DFT results

r2SCAN predicts that ScIrTe6 (space group R-3) has a crystal density of 6.69 g cm⁻³ and a cohesive energy of 3.50 eV/atom.
r2SCAN predicts that SnMg2SiP4 (space group No. 82) has a crystal density of 2.90 g cm⁻³, an energy above the lowest-energy combination of other phases of 4 meV/atom and a cohesive energy of 3.58 eV/atom.
r2SCAN+rVV10 predicts that PbBi2O4 (space group I4/mmm) has a crystal density of 9.19 g cm⁻³, an energy above the lowest-energy combination of other phases of 180 meV/atom and a cohesive energy of 3.94 eV/atom.
r2SCAN gives RhBiS (space group No. 29) a crystal density of 9.62 g cm⁻³, an energy above the lowest-energy combination of other phases of 26 meV/atom and a cohesive energy of 4.03 eV/atom. When RhBiS (pyrite-type derivative, P213) is measured, the density is 9.88 g/cm³ (298 K, X-ray density).
r2SCAN+rVV10 predicts that HgSrCl4 (space group No. 88) has a crystal density of 4.39 g cm⁻³, an energy above the lowest-energy combination of other phases of 18 meV/atom and a cohesive energy of 3.19 eV/atom.
r2SCAN+rVV10 predicts that CdNa2Se2 (space group No. 36) has a crystal density of 4.26 g cm⁻³ and a cohesive energy of 2.87 eV/atom.
r2SCAN+rVV10 predicts that Hg2Li2Te3 (space group No. 44) has a crystal density of 6.41 g cm⁻³, an energy above the lowest-energy combination of other phases of 37 meV/atom and a cohesive energy of 2.31 eV/atom.
r2SCAN predicts that ZrBeF6 (space group No. 225) has a crystal density of 3.36 g cm⁻³, an energy above the lowest-energy combination of other phases of 133 meV/atom and a cohesive energy of 5.55 eV/atom.
r2SCAN predicts that Os2TiZr (space group No. 123) has a crystal density of 13.41 g cm⁻³, an energy above the lowest-energy combination of other phases of 48 meV/atom, a cohesive energy of 7.32 eV/atom and a density of states at the Fermi energy of 0.16 per eV per atom.
r2SCAN+rVV10 predicts that Ta4Zn3Mg5O18 (space group No. 143) (no spin) has a crystal density of 6.86 g cm⁻³ and a cohesive energy of 6.14 eV/atom.
r2SCAN gives LaKTe2 (space group No. 166) a crystal density of 4.58 g cm⁻³, an energy above the lowest-energy combination of other phases of -110 meV/atom and a cohesive energy of 4.10 eV/atom.
r2SCAN predicts that NbRh2B2 (space group P31) has a crystal density of 9.40 g cm⁻³, a cohesive energy of 6.55 eV/atom and a density of states at the Fermi energy of 0.451 per eV per atom.
r2SCAN gives B1 TaC a crystal density of 14.40 g cm⁻³ and a density of states at the Fermi energy of 0.30 per eV per atom. As measured, it has a density of 14.5 g/cm³ (fcc).
r2SCAN+rVV10 predicts that GaNaTe2 (space group No. 33) has a crystal density of 4.61 g cm⁻³, an energy above the lowest-energy combination of other phases of 27 meV/atom and a cohesive energy of 2.97 eV/atom.
r2SCAN gives PtK3C2 (space group No. 162) a crystal density of 3.08 g cm⁻³, an energy above the lowest-energy combination of other phases of 36 meV/atom, a cohesive energy of 4.02 eV/atom and a density of states at the Fermi energy of 0.11 per eV per atom.
optB86b-vdW predicts that Ti2Pb3Br4 (space group No. 164) has a crystal density of 7.45 g cm⁻³, an energy above the lowest-energy combination of other phases of 66 meV/atom and a density of states at the Fermi energy of 0.32 per eV per atom.